Computed values

r²SCAN run on Mo₂IrRh (No. 123) finished: mean density of states in a window of roughly ±0.2 eV centred on EF = 0.493 states/eV per atom, average band velocity magnitude at EF = 7.247 10⁵ m/s, Drude plasma energy ħω_p averaged over directions = 7.375 eV, intraband plasma energy for polarisation parallel to the basal plane = 7.564 eV, bare c-axis plasma frequency ωp,c = 6.982 eV, bulk resistivity × MFP, directional mean = 7.565 10⁻¹⁶ Ω m²